Calculated properties

crystal  case  method  remark  bond length Cl-Al [Å]  height above the adsorbate-free surface's top heavy atom [Å]
bare (010) face of beta-Ga2O3  Cl atom (in AlCl2; bonded to Al) of reacted AlCl3 (split into AlCl2 (on Ga and O) and Cl (on Ga)), coverage 0.73 × 10¹⁴ cm⁻²  r2SCAN+rVV10  the surface is metastable, as it has a lower form; other products may be lower  2.07  2.8